First-principles data

We ran HISS on a nearest-neighbor P_C–H_i pair in 4H-SiC in P6_3mc (hexagonal C site, spin moment 0 μB in charge state +2 and 1 μB in charge state +1, metastable in charge state +2) (remark: one charge is never the lowest (negative U); the pair isn't bound at some charges; this method missed its lab check) and found that its (2+/1+) charge transition level above the VBM is 2.08 eV and its (2+/1+) charge transition level below the CBM is 1.60 eV.
When a nearest-neighbor Mg_Hf–H_i pair in monoclinic HfO2 in P2_1/c (spin magnetic moments of 1 and 0 μB in charge states -2 and -3, respectively, metastable in charge state -2) is calculated with r2SCAN (remark: one charge is never the lowest (negative U); the pair isn't bound at some charges; this method missed its lab check), the (2−/3−) charge transition level above the VBM is 2.53 eV and the (2−/3−) charge transition level below the CBM is 2.06 eV.
We ran r2SCAN on a nearest-neighbor Au_Si–F_i pair in diamond cubic Si in Fd-3m (global-minimum configuration found for each charge state) (remark: the spin is unsure) and found that its (0/1−) charge transition level above the VBM is 0.67 eV, its rate of change with pressure of E_T − E_V for the (0/-1) level is -3 meV/GPa and its pressure dependence of the (0/-1) level depth below E_C, d(E_C − E_T)/dP is -15 meV/GPa.
We ran HSE06 on S_O in rutile SnO2 in P4_2/mnm (spin magnetic moments of 0 and 1 μB in charge states +2 and +1, respectively, metastable in charge state +2) (remark: one charge is never the lowest (negative U)) and found that its (2+/1+) charge transition level above the VBM is 1.19 eV and its (2+/1+) charge transition level below the CBM is 1.67 eV.